DFT results

Task: estimate the LAK on r2SCAN geometries result for a Ga atom (bonded to 5 O; 3.70 Å from the defect) at interstitial H (charge -1; as H on metal; nearest metals Ga at 1.5 Å, Zn at 2.0 Å, Ga at 3.0 Å, Ga at 3.3 Å and Ga at 3.3 Å) in a-GaZnO (Ga:Zn = 5:1) (remark: such values missed their lab check; a learned potential made the glass; usually not the lowest form at this charge; includes a lasting rearrangement of the glass; the sign means little, as η is near 1).
Answer: ⁷¹Ga quadrupole coupling C_Q (eQV_zz/h) 8.6 MHz

Task: estimate the r2SCAN result for a Ga atom (bonded to 4 O; to 5 O without the defect; 2.31 Å from the defect) at an O vacancy (charge +2; the missing O was bonded to 1 In and 2 Ga; nearest metals Ga at 1.9 Å, Ga at 2.3 Å, In at 2.5 Å, In at 3.0 Å and Ga at 3.2 Å) in amorphous phase of In-Ga-Zn-O with 2:3:1 cation stoichiometry (remark: such values missed their lab check; a learned potential made the glass).
Answer: ⁷¹Ga quadrupole coupling C_Q (eQV_zz/h) 16.0 MHz and electric-field-gradient (EFG) asymmetry η 0.63